Computed values

Ta2ZrN (I4/mmm) by r²SCAN, with independent particles → film extinction coefficient at 365 nm 2.31, film n at 365 nm 2.67
Ga3IrY3 (C2/m) by r²SCAN, with independent particles → film extinction coefficient at 365 nm 2.11, film n at 365 nm 2.31